{"compound": "Mo1 O6 V3", "space_group": "R3, #146", "system": "uniaxial [0001] strain of -1.2%", "method": "PBE", "remark": "doubtful", "mean transverse normal strain [%]": 0.571}
{"compound": "Ga2AlP3", "space_group": "I-4m2", "system": "+1.5% biaxial strain in the (001) plane", "method": "MACE-MPA-0 (machine-learned potential)", "minimum optical phonon frequency ω_min at the Γ point (imaginary modes negative) [cm-1]": 92.36}
{"compound": "Hf1 Nb1 O4", "space_group": "Pmn2_1, #31", "system": "P = 2 GPa", "method": "PBE", "near-Fermi-level density of states (DOS, window half-width ≈ 0.4 eV) [states/eV per atom]": 0.367}
{"compound": "N1 Si1 Ti1", "space_group": "I4_1md, #109", "system": "under biaxial strain of +1.6% in the (001) plane, other dimensions fixed", "method": "PBE", "net spin moment [μB/atom]": 0.22}